First-principles data

GdCrVO6 (No. 9) by r²SCAN+U => ΔH_f -2.67 eV atom⁻¹
Li3Ce3PaSe8 (No. 166) by r²SCAN+rVV10 => average electron effective mass 1.60 m₀